With r2SCAN, we obtain for Ba6ThO8 (Fm-3m) (temperature: 300) a lattice thermal conductivity along c at 300 K by the Boltzmann equation in r2SCAN of 1.61 W/(m K).

With r2SCAN, we obtain for Ba2YAlO5 (P21/c) (temperature: 300) a lattice thermal conductivity along c at 300 K by the Boltzmann equation in r2SCAN of 1.67 W/(m K).

With r²SCAN+rVV10, we obtain for GaAl3Sb4 (No. 215) (temperature: 300) a lattice thermal conductivity along c at 300 K by the Boltzmann equation in r2SCAN of 41.28 W/(m K).

Calculations on ZnGa2GeAs4 (No. 121) (temperature: 300) with r2SCAN yield a lattice thermal conductivity along c at 300 K by the Boltzmann equation in r2SCAN of 25.28 W/(m K) and a rise in the lattice thermal conductivity in r2SCAN at 300 K with one isotope of each element of 2.7 %.

With r2SCAN, we obtain for CsRbAl6Ge2Sb4 (Pm) (temperature: 300) a lattice thermal conductivity along c at 300 K by the Boltzmann equation in r2SCAN of 1.04 W/(m K).

With r2SCAN, we obtain for MgWMoN4 (R3m) (temperature: 300) a lattice thermal conductivity along c at 300 K by the Boltzmann equation in r2SCAN of 23.29 W/(m K) and a rise in the lattice thermal conductivity in r2SCAN at 300 K with one isotope of each element of 22.8 %.

Calculations on YAgCu4O8 (No. 82) (temperature: 300) with r2SCAN yield a lattice thermal conductivity along c at 300 K by the Boltzmann equation in r2SCAN of 8.81 W/(m K).

With r2SCAN, we obtain for ZnGeN2 (No. 26) (temperature: 300) a lattice thermal conductivity along c at 300 K by the Boltzmann equation in r2SCAN of 73.14 W/(m K).

With r2SCAN, we obtain for Ba2AlTaO6 (Fm-3m) (temperature: 300) a lattice thermal conductivity along c at 300 K by the Boltzmann equation in r2SCAN of 8.77 W/(m K).

With r2SCAN, we obtain for Zn2Pt2SnO8 (Pnnm) (temperature: 300) a lattice thermal conductivity along c at 300 K by the Boltzmann equation in r2SCAN of 39.08 W/(m K).

Calculations on zircon-type NbBO4 (temperature: 300) with r2SCAN yield a lattice thermal conductivity along c at 300 K by the Boltzmann equation in r2SCAN of 46.14 W/(m K) and a ratio of the lattice thermal conductivity to the linear expansion at 300 K in r2SCAN of 11.57 MW/m.

With r2SCAN, we obtain for Al2SiO5 (I41/amd) (temperature: 300) a lattice thermal conductivity along c at 300 K by the Boltzmann equation in r2SCAN of 9.36 W/(m K). In the lab, Al2SiO5 (sillimanite, Pnma) shows a thermal conductivity of 9.1 W/(m K) (dense, approximate).